Simulation summary

Within PET-OMAD-S (machine-learned potential), Sc2S3 [R-3] is found to have an average volume per atom of 21.1 Å³ per atom. Mg2V2O7 [C2/m] was studied in PBEsol, where its calculated lowest direct band-gap energy E_dir equals 2.689 eV.